First-principles data

Formula, Symmetry, System, Theory, Result
Co4NiPtCu2, "P2/m, No. 10", (2+2) SL, GGA-PBEsol, mean distance from Ni to its 12 nearest neighbours 2.494 Å; mean distance from Pt to its 12 nearest neighbours 2.555 Å
Mo4NiPtAg2, "Pmm2, No. 25", (1+1) SL, GGA-PBE, mean distance from Ni to its 12 nearest neighbours 2.761 Å